DFT results

Crystal; Space group; Case; Theory; Remark; Result
Ru5Hf; F-43m; -; DFT-PBE; -; density of states within about 0.2 eV of the Fermi level 1.755 states/eV per atom
HfZrO4; P-4m2; +1% uniaxial strain along [110]; DFT (LDA); -; calculated band gap 4.06 eV
CoCuBaF7; C2; -; PBE+U; -; energy of formation -2.73 eV per atom
W2Se3S; -; sheet, +1% biaxial strain in its plane; GFN1-xTB (tight binding); without LO-TO splitting; top optical phonon 397 cm⁻¹